Al2O3 covered by crystalline Nb3VC4, with 4.5 O/nm² at the interface | DFT (r2SCAN) (remark: a learned potential made the glass) | work function of the parted electrode 4.923 eV
HfO2 covered by crystalline Ru, with 2 O/nm² at the interface | DFT (r2SCAN) (remark: a learned potential made the glass) | work function of the parted electrode 5.471 eV | unrelaxed work of separation 1.699 J/m²
ZrO2 covered by crystalline IrPt, with 4.5 O/nm² at the interface | DFT (r2SCAN) (remark: a learned potential made the glass) | work function of the parted electrode 6.434 eV | unrelaxed work of separation 2.313 J/m²
HfO2 covered by largely disordered La3Cr, with 7 O/nm² at the interface | DFT (r2SCAN) (remark: a learned potential made the glass) | work function of the parted electrode 2.779 eV
HfO2 covered by crystalline HfNb, with 4.5 O/nm² at the interface | DFT (r2SCAN) (remark: a learned potential made the glass) | work function of the parted electrode 4.262 eV | unrelaxed work of separation 3.323 J/m²
HfO2 covered by largely disordered Ni3Hf | DFT (r2SCAN) (remark: a learned potential made the glass) | work function of the parted electrode 3.750 eV | unrelaxed work of separation 3.452 J/m²
HfO2 covered by crystalline W3Lu, with 7 O/nm² at the interface | DFT (r2SCAN) (remark: a learned potential made the glass) | work function of the parted electrode 3.862 eV | unrelaxed work of separation 3.819 J/m²
Al2O3 covered by crystalline TiZrN2, with 7 O/nm² at the interface | DFT (r2SCAN) (remark: a learned potential made the glass) | work function of the parted electrode 4.877 eV